Calculated properties

Calculations on Bi at the Si position in ditantalum silicide (Ta2Si) [I4/mcm, #140] (1 out of 8) with HSE06 hybrid DFT yield a substitution energy of 5.02 eV. With r2SCAN+rVV10, we obtain for Cr at the Ti position in L12 TiIr3 [Pm-3m, #221] (1 out of 8) a substitution energy of 2.40 eV. With r2SCAN meta-GGA, we obtain for Si at the P position (next to 2 Al and 2 B) in GaAl3B2P6 [C2, #5] (1 out of 18) a substitution energy of 1.83 eV. With r2SCAN-L, we obtain for Cu at the Cr position in cubic Laves phase TiCr2 (1 out of 16) (remark: doubtful: it includes the strain energy of another functional's geometry) a substitution energy of 0.94 eV. Calculations on Al substituting for Mg in Mg3Zr4 [P63/m] (1 in 12) with r2SCAN+SOC (remark: doubtful: it includes the strain energy of another functional's geometry) yield a substitution energy of -0.65 eV. With PET-OMat-S+D3(BJ) (machine-learned potential), we obtain for Hf substituting for Sc in ScBiO4 [Cmmm] (1 in 4) a substitution energy of -1.70 eV. Calculations on a substitutional Ce impurity in body-centered cubic tungsten (1 out of 32) with HSE06 hybrid DFT yield a substitution energy of 2.87 eV. With r2SCAN meta-GGA, we obtain for Y at the Ca position in CaCo4P2 [P4_2/mnm, #136] (1 out of 4) a substitution energy of -1.06 eV. Calculations on Hf at the La position (8-fold site) in La4CuO7 [C2/m, #12] (1 out of 12) with r2SCAN meta-GGA (remark: doubtful: two programs disagree under PBEsol) yield a substitution energy of 0.11 eV. Calculations on Hg at the Sb position (3-fold site) in stibnite antimony sulfide (1 out of 16) with rVV10 yield a substitution energy of 1.61 eV. With HSE06 hybrid DFT, we obtain for Ga at the Al position (next to 6 Al and 6 Nb) in Nb3Al5 [P4/mmm, #123] (1 out of 20) a substitution energy of 0.12 eV. With HSE06 hybrid DFT, we obtain for In substituting for Y in Y2BiO2 [I4/mmm] (1 in 10) (remark: doubtful: it includes the strain energy of another functional's geometry) a substitution energy of 5.35 eV. With GGA-PBEsol, we obtain for Cl at the Se position (next to 1 Ca and 5 La) in CaLa4Se5 [I4/m, #87] (1 out of 15) a substitution energy of 0.64 eV. Calculations on Mg at the Hf position in hafnium triselenide (HfSe3) [P2_1/m, #11] (1 out of 8) with HSE06 hybrid DFT (remark: doubtful: it includes the strain energy of another functional's geometry) yield a substitution energy of 3.94 eV. With GGA-PBEsol, we obtain for Lu substituting for La (site 4 of 4) in Ba3La4O9 [R3] (1 in 8) a substitution energy of -0.88 eV. Calculations on Bi at the Te position (next to 3 Pb and 3 Sn) in MgPb3Sn2Te6 [P-1, #2] (1 out of 18) with GGA-PBEsol yield a substitution energy of 1.15 eV. Calculations on Bi substituting for Ge in SrSnGeO5 [C2/c] (1 in 4) with vdW-DF (remark: doubtful: it includes the strain energy of another functional's geometry) yield a substitution energy of 3.48 eV. With GGA-PBEsol, we obtain for As substituting for Pd in Pd [Fm-3m] (1 in 27) a substitution energy of -1.27 eV. Calculations on F at the H position (1-fold site) in Ca4Rh3H12 [Im-3m, #229] (1 out of 24) with GGA-PBEsol yield a substitution energy of -3.31 eV. With r2SCAN+rVV10, we obtain for Sb at the S position in BaLa2S4 [I-42d, #122] (1 out of 16) a substitution energy of 3.79 eV. Calculations on F at the O position in lead(IV) oxide (PbO2) [Pnnm, #58] (1 out of 16) with r2SCAN meta-GGA (remark: doubtful: it includes the strain energy of another functional's geometry) yield a substitution energy of -2.24 eV. With GGA-PBEsol, we obtain for Al at the Hg position in BeHgS2 [R3m, #160] (1 out of 13) (remark: doubtful) a substitution energy of -1.59 eV. With MACE-MPA-0 (machine-learned potential), we obtain for As substituting for O (4-fold site) in orthorhombic LaYO3 [Pnma] (1 in 24) a substitution energy of 6.56 eV. Calculations on Cl at the Te position (site 1 of 4) in ZrSeTe [Cm, #8] (1 out of 12) with SG4 (remark: doubtful: it includes the strain energy of another functional's geometry) yield a substitution energy of -1.28 eV. Calculations on Al at the Pb position in Pb2TiNbO6 [Fm-3m, #225] (1 out of 8) with HSE06 hybrid DFT yield a substitution energy of 0.38 eV. Calculations on Bi at the Se position (site 2 of 6) in HfPt3Se6Te2 [P3m1, #156] (1 out of 18) with PET-MAD-S 1.6 (machine-learned potential) (remark: doubtful: it includes the strain energy of another functional's geometry) yield a substitution energy of 0.38 eV. Calculations on As at the P position (site 2 of 6) in GaB2P3 [Cm, #8] (1 out of 12) with GGA-PBEsol yield a substitution energy of 0.60 eV. With PET-OMat-S (machine-learned potential), we obtain for Mo at the Nb position in Hf2Nb2VC5 [R-3m, #166] (1 out of 8) a substitution energy of 1.15 eV. Calculations on Ge at the Sb position (site 4 of 6) in a sheet of Sb2SSeTe (1 out of 18) with HSE06 hybrid DFT (remark: doubtful: the cells may differ in a second way, such as a distortion that only some of them made, so their differences needn't come from the stated change) yield a substitution energy of 0.15 eV. With GGA-PBEsol, we obtain for Sc at the Ta position (site 2 of 3) in ZrTaC2 [P3m1, #156] (1 out of 9) a substitution energy of -0.34 eV. With GAM, we obtain for Li at the Si position (site 1 of 2) in silicon dioxide (SiO2) [P2_12_12_1, #19] (1 out of 8) a substitution energy of 10.19 eV. With GGA-PBEsol, we obtain for In substituting for Cd (site 1 of 4) in Cd4Zn3Te7 [R3m] (1 in 12) (remark: doubtful) a substitution energy of 0.89 eV.